Calculated properties

We ran r²SCAN+rVV10 on As2Sn [Pa-3, cubic] and found that its DOS(EF) is 0.28 per eV per atom. We ran DFT-r2SCAN on Bi2FeHf6 [P-62m, hexagonal] and found that its average QTAIM atomic volume of Hf is 18.4 Å^3, its average QTAIM atomic volume of Fe is 20.9 Å^3 and its average QTAIM atomic volume of Bi is 30.9 Å^3. We ran DFT-r2SCAN on Cu6F11O [P1, triclinic] and found that its hole effective density of states (Nv) at 300 K is 6.1e+20 cm^-3, its splitting between the top valence band and the next same-spin band is 0.02 eV and its ΔE to VB top of opposite spin is 0.06 eV. When B33 NiZr is calculated with DFT-r2SCAN, the average QTAIM atomic volume of Zr is 14.6 Å^3 and the average QTAIM atomic volume of Ni is 18.4 Å^3. When BaHg2 [P6/mmm, hexagonal] is calculated with DFT-r2SCAN, the wavelength at the reflectance minimum is 440 nm and the dip reflectance is 36 %. When La4NiRh [P21/m, monoclinic] is calculated with DFT-r2SCAN, the volume per atom is 29 Å^3/atom. We ran r²SCAN+U on Ba3MgO9U2 [P-3m1, trigonal] and found that its E_form is -3.4 eV atom⁻¹. We ran DFT-r2SCAN on Al3Hf3IrSi2 [P-62m, hexagonal] and found that its computed band-gap energy (incl. SOC) is 0.00 eV. We ran DFT-r2SCAN on B2O6RbSb [Cc, monoclinic] and found that its me* at 14° from the ab-plane normal is 0.53 mₑ, its electron mass 14° off the a-axis is 0.59 mₑ and its effective mass of electrons along the crystallographic b axis is 0.84 mₑ. When Cu2HfIn2Rh2Zr [P-4m2, tetragonal] is calculated with DFT-r2SCAN, the electric field gradient Vzz at Hf is 1.03 ×10²¹ V/m², the Hf-site field-gradient asymmetry parameter is 0.00, the size of the Hf NMR quadrupolar coupling CQ is 84.3 MHz, the highest NQR transition frequency for Hf is 18.1 MHz, the electric field gradient Vzz at Zr is -0.31 ×10²¹ V/m² and the Zr-site field-gradient asymmetry parameter is 0.00. When Ca2Sn3 [P4/mbm, tetragonal] is calculated with DFT-r2SCAN, the CIE 1976 lightness is 79, the color coordinate a* is 3, the CIE 1976 b* coordinate is 7 and the C*ab is 8. We ran DFT-r2SCAN on InNi2Ti2 [P42/mnm, tetragonal] and found that its size of the In NMR quadrupolar coupling CQ is 226 MHz and its highest NQR transition frequency for In is 37.6 MHz. We ran DFT-r2SCAN on Y3Zn3Ga [Imm2] and found that its Y 4d PDOS at EF (states/eV/Y atom) is 1.21, its Zn 3d PDOS at EF (states/eV/Zn atom) is 0.015, its Ga 4s PDOS at EF (states/eV/Ga atom) is 0.013 and its Ga 4p PDOS at EF (states/eV/Ga atom) is 0.42. When SrYGe3 [Cmcm] is calculated with DFT-r2SCAN, the free-carrier plasma energy without interband screening is 2.94 eV, the minimum Drude plasma frequency over polarization directions is 2.10 eV, the lowest plasmon frequency is 13.82 eV, the solar-weighted absorptance of an optically thick sample is 51 %, the visible light transmission (VLT) through a 10 nm film is 35 % and the hyperbolic window width is 0.00 eV. When Br4CrK2 [P4/mmm, tetragonal] is calculated with r²SCAN+U+rVV10, the n-type DOS effective mass is 5.9 mₑ, the CB effective density of states at 300 K is 3.6e+20 cm^-3, the energy separation to the next conduction band of the same spin is 0.95 eV, the hole effective mass mp* is 20 mₑ, the hole DOS effective mass is 16 mₑ and the hole effective density of states (Nv) at 300 K is 1.6e+21 cm^-3. When ZrSe2 [P-6m2] is calculated with r²SCAN+rVV10, the hole effective mass mh* in the (001) plane is 0.45 mₑ and the hole eff. mass (c direction) is 0.40 mₑ.